## SnSi4C (P3m1, #156), biaxially strained by -1.6% in the ordered crystal's own (0001) plane
DFT (LDA) results
DOS within ~0.4 eV of E_F: 0.269 states/eV per atom

## WCrO6 (P4/n), sheet, 1 layer
DFT (LDA) results
remark: doubtful: the gap is so narrow that the bands may be crossed or inverted
computed direct band gap: 0.087 eV